DFT results

We ran r2SCAN+rVV10 on the reaction Al-O + HCl → Al-Cl + H-O of one molecule with one Al-O bond in amorphous Al2O3 network (at one 1.76 Å bond picked for a low product, with the attacked Al bonded to 4 O, and the leaving O to 3 Al at angles of 97° and 128° to the bond, in the product) (remark: a learned potential made the glass; other bonds change too; the molecule splits at another bond first; the attacked bond doesn't fully break) and found that its Bader effective charge of the Al being attacked is 2.51 e, its Bader charge of the leaving oxygen is -1.52 e, its Bader charge of the chlorine from the molecule is -0.84 e and its net atomic charge of the transferred H from Bader analysis is 0.65 e. When the gas-phase dissociation CH2=CF⁺ → C2HF + H⁺ (parent molecule: 1-fluorovinyl radical) is calculated with ωB97M-V//ωB97X-D3(BJ) (remark: not checked against measurements), the ΔE_diss(0 K) is 6.97 eV. When the Hf site occupied by Al in a stack of amorphous HfO2 between two Ti3AlC(001) contacts (2.9 Å from the electrode's outer plane at interface 1, at a site bonded to 1 Al + 5 O, 7.2×10¹³ per cm²) is calculated with LAK (remark: one site in one model), the number of electrons donated to the metal gate by the defect, Bader partitioning is -0.73 and the Bader charge of the Al atom is 2.58 e. When a free-standing (-101) film of 8 cation layers cut from monoclinic (P21/c) Hf0.5Zr0.5O2 (Hf and Zr in alternate planes, 1×2 cell, bare) is calculated with r2SCAN+rVV10 (remark: the same calculation in HSE06 missed its lab check; the k-mesh can miss a band edge), the ionisation energy from the bulk band edge (mean of both faces) is 6.70 eV.